{"compound": "Ag2In4AsPTe4", "space_group": "C222, #21", "method": "vdW-DF-cx", "mixing enthalpy with respect to I-4m2 AgIn2AsTe2 and I-4m2 AgIn2PTe2 [meV atom⁻¹]": -0.027}